DFT results

## α-cristobalite SiO2(101) with 4.9 single silanols per nm², reaction O-H* + Ti(C5Me5)(OMe)3 → O-Ti(OMe)3* + C5Me5H (first ligand exchange), 1.63 nm² cell
rev-vdW-DF2//r2SCAN+rVV10 results
remark: r2SCAN+rVV10 missed its lab check on barriers
E_act (adsorbed reactants → TS): 1.18 eV
energy of the activated complex with the isolated reactants taken as zero: -0.02 eV
ΔE‡_rev (adsorbed products → TS): 0.66 eV

## a-In–Ga–Zn–O with cation ratio In:Ga:Zn = 2:3:1, Ga atom (neighbours O at 1.89, 1.92, 1.96 and 2.01 Å; H at 1.67 Å; nearest metal In at 3.13 Å; 1.67 Å from the defect) at interstitial H (charge -1; as H on metal; nearest metals Ga at 1.7 Å, In at 1.9 Å, Ga at 2.8 Å, Ga at 3.0 Å and Ga at 3.0 Å)
DFT (r2SCAN) results
remark: not checked against measurements; a learned potential made the glass; usually not the lowest form at this charge; without the cell's charged background, about 0.2 eV higher per unit of positive charge; with the core hole its sign may differ
initial-state chemical shift of the Ga 1s binding energy from its mean in the defect-free film: 0.28 eV
Ga 1s binding energy shift in the initial-state approximation, relative to the same atom without the defect: -0.12 eV

## gas-phase dissociative ionization e⁻ + Nb(O)H(OiPr)2 → NbH(OiPr)2⁺ + O + 2 e⁻
PBE0-D3(BJ)//ωB97X-D3(BJ) results
remark: not checked against measurements
thermodynamic threshold (T = 0 K): 13.74 eV

## 3C-SiC [F-43m], Si on C's site, net spin 1 μB at charge +1 and 0 μB at charge 0
HISS + one-dimensional multiphonon theory with HSE06 coupling results
remark: other routes probably dominate; such values missed their lab check badly, and real capture can be far faster
electron capture cross section by direct multiphonon emission at 300 K for the defect in charge state +1: 4.2e-24 cm²